r2SCAN meta-GGA predicts that a bismuth–tellurium defect pair (Bi_Si–Te_Si) in silicon (q = +1) (remark: such values missed their lab check; one k-point can split like atoms by about 0.3 eV; the frozen core may make Si's shifts 10 to 20% too large) has a mean initial-state Si 2p binding energy shift of 3 atoms at 2.8 Å from the defect centre, relative to the pristine crystal of 0.85 eV, a Si 2p binding energy shift relative to defect-free bulk in the initial-state approximation (single atom 3.7 Å from the defect centre) of 0.28 eV, a mean initial-state Si 2p binding energy shift of 2 atoms at 3.8 Å from the defect centre, relative to the pristine crystal of 0.26 eV, a mean initial-state Si 2p binding energy shift of 5 atoms at 3.9 Å from the defect centre, relative to the pristine crystal of 0.40 eV, a mean initial-state Si 2p binding energy shift of 3 atoms at 4.3 Å from the defect centre, relative to the pristine crystal of 0.33 eV and a mean initial-state Si 2p binding energy shift of 2 atoms at 4.4 Å from the defect centre, relative to the pristine crystal of 0.26 eV. r2SCAN meta-GGA predicts that a nitrogen–silicon defect pair (N_C–Si_C) in 4H-silicon carbide (4H structure, net charge +1, on one carbon site having 4 silicon atoms 1.89 Å away and another having 4 between 1.88 and 1.90 Å away) (remark: such values missed their lab check; the frozen core may make Si's shifts 10 to 20% too large) has a Si 2p binding energy shift relative to defect-free bulk in the initial-state approximation (single atom 1.3 Å from the defect centre) of 0.54 eV, a Si 2p binding energy shift relative to defect-free bulk in the initial-state approximation (single atom 1.6 Å from the defect centre) of -2.40 eV, a mean initial-state Si 2p binding energy shift of 2 atoms at 2.4 Å from the defect centre, relative to the pristine crystal of 1.11 eV, a mean initial-state Si 2p binding energy shift of 2 atoms at 2.7 Å from the defect centre, relative to the pristine crystal of -0.22 eV, a Si 2p binding energy shift relative to defect-free bulk in the initial-state approximation (single atom 3.3 Å from the defect centre) of 0.95 eV and a Si 2p binding energy shift relative to defect-free bulk in the initial-state approximation (single atom 3.6 Å from the defect centre) of -0.25 eV.